DFT results

ordered Hg$_{0.25}$Mg$_{0.125}$Zn$_{0.625}$S$_{0.5}$Te$_{0.5}$ in P1, triclinic; HSEsol (remark: doubtful: it includes the strain energy of another functional's geometry); E$_{mix}$ (ref. HgZn$_{3}$S$_{2}$Te$_{2}$ and HgMg$_{3}$S$_{2}$Te$_{2}$, both Cm): -13.43 meV/atom